r2SCAN meta-GGA gives Pt$_{5}$Ga (C2/m) a nearest-neighbour bond length d(Pt–Ga) of 2.69 Å.
r2SCAN meta-GGA predicts that Ca$_{2}$Y$_{2}$Au$_{3}$ (R$\bar{3}$m) has a nearest-neighbour bond length d(Y–Au) of 2.91 Å and a nearest-neighbour bond length d(Ca–Au) of 3.08 Å.
r2SCAN meta-GGA gives SrGa$_{3}$(BO$_{3}$)$_{4}$ (R32) a nearest-neighbour bond length d(B–O) of 1.36 Å, a nearest-neighbour bond length d(Ga–O) of 1.91 Å and a nearest-neighbour bond length d(Sr–O) of 2.47 Å.
r2SCAN meta-GGA predicts that ZrPt$_{6}$Ga (P4/mmm) has a nearest-neighbour bond length d(Pt–Ga) of 2.78 Å, a distance between nearest platinum atoms of 2.78 Å and a nearest-neighbour bond length d(Zr–Pt) of 2.82 Å.
r2SCAN meta-GGA predicts that Bi8Ti4O21 (C2) has a nearest-neighbour bond length d(Ti–O) of 1.76 Å and a nearest-neighbour bond length d(Bi–O) of 2.03 Å.
r2SCAN meta-GGA predicts that Ir2MoGa (P4/mmm) has a nearest-neighbour bond length d(Ir–Ga) of 2.63 Å and a nearest-neighbour bond length d(Ir–Mo) of 2.73 Å.
r2SCAN meta-GGA predicts that Co$_{2}$Rh$_{4}$Ir$_{5}$ (C2/m) has a distance between nearest rhodium atoms of 2.60 Å, a nearest-neighbour bond length d(Co–Rh) of 2.63 Å, a nearest-neighbour bond length d(Co–Ir) of 2.64 Å, a distance between nearest iridium atoms of 2.64 Å and a nearest-neighbour bond length d(Rh–Ir) of 2.66 Å.
r2SCAN meta-GGA gives PaRu$_{3}$H (Pm$\bar{3}$m) a nearest-neighbour bond length d(Ru–H) of 2.03 Å and a nearest-neighbour bond length d(Pa–Ru) of 2.87 Å.
r2SCAN+rVV10 predicts that C15H13Cl3EuN3O (P-1, No. 2) has a nearest-neighbour bond length d(H–O) of 0.98 Å, a nearest-neighbour bond length d(H–C) of 1.08 Å, a nearest-neighbour bond length d(N–C) of 1.34 Å, a nearest-neighbour bond length d(H–Cl) of 2.19 Å and a nearest-neighbour bond length d(Eu–O) of 2.48 Å.
r2SCAN+rVV10 gives C$_{3}$H$_{5}$N$_{5}$O$_{3}$Zn (Cc) a nearest-neighbour bond length d(N–H) of 1.02 Å, a nearest-neighbour bond length d(C–O) of 1.23 Å, a nearest-neighbour bond length d(C–N) of 1.36 Å and a nearest-neighbour bond length d(Zn–N) of 1.97 Å.
r2SCAN meta-GGA gives MgTi (Pmmn) a distance between nearest titanium atoms of 2.81 Å and a distance between nearest magnesium atoms of 2.93 Å.
r2SCAN+rVV10 gives Sr$_{2}$HgNpS$_{5}$ (Cmc2$_{1}$) a nearest-neighbour bond length d(Hg–S) of 2.42 Å, a nearest-neighbour bond length d(Np–S) of 2.64 Å and a nearest-neighbour bond length d(Sr–S) of 3.00 Å.
r2SCAN+rVV10 gives LaNI (C2/m) a distance between nearest nitrogen atoms of 1.40 Å, a nearest-neighbour bond length d(La–N) of 2.37 Å and a nearest-neighbour bond length d(La–I) of 3.26 Å.
r2SCAN meta-GGA gives BaNi$_{2}$P$_{2}$ (Fddd) a nearest-neighbour bond length d(Ni–P) of 2.24 Å and a nearest-neighbour bond length d(Ba–P) of 3.22 Å.
r2SCAN meta-GGA gives AcCuSn (P6$_{3}$/mmc) a nearest-neighbour bond length d(Cu–Sn) of 2.67 Å and a nearest-neighbour bond length d(Ac–Sn) of 3.47 Å.
r2SCAN+rVV10 gives C$_{6}$H$_{2}$Br$_{2}$Cl$_{3}$NO (P2$_{1}$/c) a nearest-neighbour bond length d(C–Br) of 1.85 Å.